Calculated properties

Q: What does r2SCAN+rVV10 give for a neutral I monovacancy ($\mathrm{V_{I}}$) (site 3 of 4) in Fe1 I4 Rb2 (P2$_{1}$) (28-atom supercell, elemental reference states) (remark: doubtful: it includes the strain energy of another functional's geometry)?
A: The E$_{f}$ is 2.78 eV.

Task: estimate the MS1 result for a (110) film of Pt8Pd (about 12 Å thick ({100} on the underlying cubic axes), with Ir for the outermost Pt).
Answer: WF 5.81 eV

Q: What does BEEF-vdW give for YZnNiGe2 (I-4m2)?
A: The calculated electronic band gap is 0.00 eV.

Task: estimate the PBEsol result for Pb substituting for In in TiAl3-type Pd3In (I4/mmm) (1 in 8).
Answer: substitution energy E$_{sub}$ 0.72 eV

Task: estimate the PBEsol result for a neutral Cu interstitial ($\mathrm{Cu_{i}}$) in Al2 Ga6 N5 P3 (Cm) (32-atom supercell, elemental reference states).
Answer: E$_{f}$ 2.33 eV

Task: estimate the r2SCAN+rVV10 result for a neutral Ag self-interstitial ($\mathrm{Ag_{i}}$) in Ag4 Ge2 Sc3 (P31m) (supercell of 27 atoms).
Answer: average DOS within approximately ±0.4 eV of the Fermi level 0.383 states/eV per atom

Q: What does PBEsol+DMFT give for a neutral C self-interstitial ($\mathrm{C_{i}}$) in C5 Si1 Ta5 Ti1 (Cm) (supercell of 36 atoms)?
A: The largest long-lived d-shell local moment in the paramagnetic state is 0.068 μ_B and the highest instantaneous on-site magnetic moment of the d electrons is 1.518 μ_B.

Q: What does HSE06 give for the (001) surface of K2Na2ThO4 (C2/m) (21.3 Å film)?
A: The conduction band minimum below the vacuum level is 0.77 eV.

Task: estimate the rVV10 result for a neutral C interstitial in MnTe2 (Cmcm) (24-atom cell).
Answer: average DOS within approximately ±0.4 eV of the Fermi level 0.401 states/eV per atom, net magnetic moment of the simulation cell (spin only) 0.082 μ_B, maximum spin magnetic moment on a single atom 3.275 μ_B and near-E$_{F}$ spin polarization -3.17 %

Q: What does r2SCAN+SOC give for a (1 0 0) slab of Ba3 In2 Pd7 (C2/m) (4.7 Å slab)?
A: The calculated electronic band gap is 0.00 eV.

Task: estimate the PET-OMat-S (machine-learned potential) result for In3NSb2 (I-4m2).
Answer: cell volume per atom 28.3 A^3/atom

Task: estimate the HSE06 result for Zn4Hg4TeSSe6 (Pm).
Answer: average electron effective mass 0.06 m_0